Q: What does RPBE give for platinum diffusion along the Σ5 (310)[001] symmetric tilt grain boundary in fcc copper (remark: the same calculation in r2SCAN missed its lab check)?
A: The migration energy of the Pt–vacancy pair on Cu sites along [001] is 0.72 eV, the migration energy of the Pt–vacancy pair on Cu sites along [13̄0] is 0.84 eV, the Pt interstitial/interstitialcy migration energy, [001] direction is 0.78 eV and the Pt interstitial/interstitialcy migration energy, [13̄0] direction is 0.92 eV.